Calculated properties

formula & symmetry & method & result \\
\hline
Mo$_{3}$AlO$_{6}$ & R$\bar{3}$ & DFT-r2SCAN & energy above competing phases 52 meV/atom; states at Fermi level 0.04 per eV per atom \\
monoclinic FeMoO3 & C2/m, No. 12 & r²SCAN+U & energy above competing phases 24 meV/atom \\
RhVO4 & P-1 & DFT-r2SCAN & energy above competing phases 36 meV/atom \\
diantimony trioxide & Fd$\bar{3}$m & DFT-r2SCAN & energy above competing phases -57 meV/atom \\
Ca3NbO5 & P21/c & DFT-r2SCAN & energy above competing phases 72 meV/atom; cohesive energy 6.09 eV/atom \\
Zn$_{2}$CdTeSe$_{2}$ & Cc & r²SCAN+rVV10 & energy above competing phases 33 meV/atom \\
zinc pyrovanadate & P$\bar{1}$ & DFT-r2SCAN & energy above competing phases 43 meV/atom \\
rock-salt CoO & Fm-3m & r²SCAN+U & energy above competing phases -68 meV/atom \\